According to r²SCAN+D3(BJ), ordered HfSeTe0.25S0.75 (space group P3m1) has a heat of formation of -1.60 eV atom⁻¹.

At the PBEsol level, Pt3Zn (space group P-6m2) shows a heat of formation of -0.24 eV atom⁻¹.

According to r²SCAN+SOC, Ti2Nb2SeS (space group Imma) (remark: doubtful: it includes the strain energy of another functional's geometry) has a heat of formation of -0.94 eV atom⁻¹.

At the r2SCAN level, ordered W0.5Mo0.5Se2 (space group R3m) (remark: doubtful: it includes the strain energy of another functional's geometry) shows a heat of formation of -0.67 eV atom⁻¹.

At the r2SCAN level, LiBSe2 (space group I-42d) shows a heat of formation of -0.66 eV atom⁻¹.

At the HSE06 level, V2CuC (space group R3m) shows a heat of formation of -0.28 eV atom⁻¹.

According to LDA, TiFe2Si (space group Fm-3m) has a heat of formation of -0.86 eV atom⁻¹.

According to r2SCAN, ordered LaCoGe0.5Si0.5 (space group P4mm) has a heat of formation of -0.62 eV atom⁻¹.

At the N12 level, CaBiO3 (space group R3) shows a heat of formation of -1.86 eV atom⁻¹.

At the SevenNet-l3i5 (machine-learned potential) level, SrAlF6 (space group Fm-3m) shows a heat of formation of -3.24 eV atom⁻¹.

At the HSE06 level, NaRhTe2 (space group R-3m) shows a heat of formation of -0.76 eV atom⁻¹.

According to r2SCAN, ordered RuAl0.5Ga0.5 (space group P4/mmm) has a heat of formation of -0.53 eV atom⁻¹.

According to rev-vdW-DF2, BaZnGaSi2 (space group I-4m2) has a heat of formation of -0.30 eV atom⁻¹.

At the HSE06 level, ordered Cd0.6Zn0.4S0.2Te0.8 (space group Cm) shows a heat of formation of -0.63 eV atom⁻¹.

According to BEEF-vdW, YScCu2Si2 (space group Imm2) has a heat of formation of -0.60 eV atom⁻¹.

At the HSE06 level, Mg2Pd3Sb (space group P-3m1) shows a heat of formation of -0.84 eV atom⁻¹.